Calculated properties

Ru (Fm-3m), Sb_Ru at the ISF on the (111) plane by r²SCAN (VASP) => relaxation volume (far from the fault) 6.6 Å³
NiSi (nickel silicide) (Pnma), MnP-type structure, axes b < a < c, in biaxial tension in (100), equal strains in the plane, free along its normal by DFT (r2SCAN) => strain normal to the plane (at 0.8% biaxial strain) -0.7 %, strain normal to the plane (at 2% biaxial strain) -1.8 %, strain normal to the plane (at 4% biaxial strain) -3.3 %, strain normal to the plane (at 5% biaxial strain) -4.0 %, strain normal to the plane (at 6% biaxial strain) -4.8 %, strain normal to the plane (at 6.7% biaxial strain) -5.5 %
the gas-phase reaction AsH2(CF3) → AsH2 + CF3 by a collision-limit estimate on PBE0-D3(BJ) (remark: not checked against measurements) => log10 of an upper bound on the high-pressure rate constant in s⁻¹ (200 °C) -9.7, log10 of an upper bound on the high-pressure rate constant in s⁻¹ (300 °C) -4.9, log10 of an upper bound on the high-pressure rate constant in s⁻¹ (400 °C) -1.5
amorphous SiO2 with 4.1 OH per 100 Å² of surface, reaction O-H* + Ge2H6 → O-GeH2(GeH3)* + H2, 1.45 nm² cell, gas at 10 Pa by transition-state theory on rev-vdW-DF2//r²SCAN+rVV10 (remark: this method missed its lab check on sticking probabilities; one patch of a glass that a learned potential made; the slab has a lower form) => log10 of the net rate per site in s⁻¹, ignoring competing reactions (150 °C) -13.5, log10 of the net rate per site in s⁻¹, ignoring competing reactions (250 °C) -11.0, log10 of the net rate per site in s⁻¹, ignoring competing reactions (350 °C) -9.2, log10 of the net rate per site in s⁻¹, ignoring competing reactions (450 °C) -7.9
amorphous oxide with a metal composition of In:Ga:Zn = 1:2:1, O atom (neighbours Ga at 1.79 Å (which has 4 O), In at 2.08 Å (5 O), In at 2.31 Å (6 O); 2.77 Å from the defect) at an O vacancy holding one H (charge -1; as H on metal; the missing O was bonded to 1 In and 2 Ga; nearest metals Ga at 1.9 Å, In at 2.5 Å, Ga at 2.7 Å, In at 3.0 Å and In at 3.6 Å) by LAK on r²SCAN geometries (remark: such values missed their lab check; a learned potential made the glass; metals trap two of the electrons, and in HSE06 such forms are almost never as stable as charge +1; includes a lasting rearrangement of the glass; the sign means little, as η is near 1) => quadrupole coupling C_Q of ¹⁷O 4.59 MHz, field-gradient asymmetry η 0.97
amorphous Al2O3 with 7.2 OH per 100 Å² of surface, reaction [C4H10O3P]* + Mo(cht)(CO)3 → [C4H10O3P]Mo(cht)(CO)2* + CO (Mo(cht)(CO)3 = tricarbonyl(cycloheptatriene)molybdenum) at a full inhibitor layer of butylphosphonic acid (bound by BuPO3H2 + OH* → PC4H10O3* + H2O; 5.4 per nm²), less one molecule per cell,, 1.11 nm² cell by r²SCAN+rVV10 (remark: not checked against measurements; one patch of a glass that a learned potential made; the reference layer relaxed to a lower form; the slab has a lower form) => reaction energy (from the separated reactants to the adsorbed products) 1.28 eV
SnNbS2 (tin niobium sulfide) (P63/mmc), r2SCAN structure by HSE06 + Boltzmann transport with a constant mean free path (remark: not checked against measurements) => transverse orbital magnetoresistance Δρ/ρ (averaged over three axes, with field times mean free path at 100 T nm) 1.5 %, transverse orbital magnetoresistance Δρ/ρ (averaged over three axes, with field times mean free path at 1000 T nm) 25 %, longitudinal orbital magnetoresistance Δρ/ρ (averaged over three axes, with field times mean free path at 100 T nm) 0.60 %, longitudinal orbital magnetoresistance Δρ/ρ (averaged over three axes, with field times mean free path at 1000 T nm) 4.3 %
one Cl atom on free-standing monolayer h-BN with a divacancy, at the transition state for passing through by r²SCAN+rVV10 (remark: bonds of the sheet break open) => harmonic wavenumber of the guest with the sheet held still (highest mode) 497 cm-1, harmonic wavenumber of the guest with the sheet held still (2nd highest mode) 442 cm-1
dangling bond on an N atom bonded to three Ga, near the Al2SiO5–GaN(0001) interface, 1.1 Å into the GaN from interface 2, the N face, (000-1), of GaN against Al2SiO5, total charge +1, reaction: among the atoms of N-H + H on an anion, a step that breaks N-H, Al-O, O-H, O-Al, Al-O and Al-O and forms N-H, Al-O, O-Al, Al-O, O-Al and O-H by HISS (remark: one path at one site in one model; a more direct path may be much lower; an end point may not be fully relaxed; more than one step, with one saddle converged; not checked against measurements) => energy of the transition state relative to the neutral dangling bond alone, H2 in the gas and a hole at the valence edge of GaN -3.16 eV
the intermediate in the aqueous oxidation of the Si-As bond of SiH2(OH)-AsH2 (a cluster model of arsenic-doped silicon) by HO2⁻, 3 further explicit waters, etchant at 1 mol/L, multistep oxidation; at this point: adduct by B3LYP-D4/C-PCM => Si-As distance (bond to the leaving group) 2.566 Å
isolated Na atom on substrate-free 1H-MoSe2 single layer with a through-thickness Se divacancy, one Se atom missing from each face at the same lateral site by rev-vdW-DF2 on r²SCAN+rVV10 geometries (remark: not checked against measurements) => barrier to pass through the sheet from where it lands 4.25 eV
amorphous form of InGaZnO4, Ga atom (bonded to 5 O; 3.18 Å from the defect) at interstitial H (charge -1; as H on metal; nearest metals Ga at 1.6 Å, In at 2.5 Å, In at 2.8 Å, In at 3.1 Å and Ga at 3.2 Å) by LAK on r²SCAN geometries (remark: such values missed their lab check; a learned potential made the glass; usually not the lowest form at this charge) => quadrupole coupling C_Q of ⁷¹Ga -6.4 MHz